Compound, Space group, System, Theory, Remark, Result
tetragonal ZrZn2Ga, "P4/mmm, #123", -, rSCAN, -, density of states within about 0.2 eV of the Fermi level 0.289 states/eV per atom; mean Fermi velocity 6.770 10⁵ m/s
monoclinic Ir2Co5Ni, "C2/m, #12", under uniaxial strain of +1.6% in the [100] direction, PBE, -, density of states within about 0.2 eV of the Fermi level 1.216 states/eV per atom; spin polarisation near the Fermi level -38.88 %; largest spin moment on one atom 1.800 μB
Be5Pd, F-43m, -, LDA, -, density of states within about 0.2 eV of the Fermi level 0.145 states/eV per atom
hexagonal ordered Hg3P0.5As0.5, "P-6m2, #187", -, PBE+D3(BJ), -, density of states within about 0.2 eV of the Fermi level 0.471 states/eV per atom
Pt3NiGe2Si2, Pm, +1% biaxial strain in the (100) plane, PBEsol, -, "density of states within about 0.2 eV of the Fermi level 0.312 states/eV per atom; energy relative to the unstrained cell 2.073 meV/atom; mean in-plane stress, positive in tension 2.178 GPa"
Pd, Fm-3m, at 6 GPa, revPBE, -, density of states within about 0.2 eV of the Fermi level 2.115 states/eV per atom; mean Fermi velocity 2.970 10⁵ m/s
cubic molybdenum, "Fm-3m, #225", -, LDA, -, density of states within about 0.2 eV of the Fermi level 1.203 states/eV per atom; mean Fermi velocity 5.740 10⁵ m/s
A15 Nb3Ir, -, (001) in-plane biaxial strain of -1.2%, PBEsol, "doubtful: the k-mesh, or the interpolation on it, may be too coarse", density of states within about 0.2 eV of the Fermi level 0.658 states/eV per atom